DFT results

formula, space group, system, theory, calculated band gap [eV]
monoclinic Cs2InSb, "P21/m, monoclinic", uniaxially strained by -0.5% along [010], HSE06, 0.79
rhombohedral B7N5P2, "R3m, rhombohedral", (11-20)-plane biaxial strain: +0.75%, PBEsol, 0.00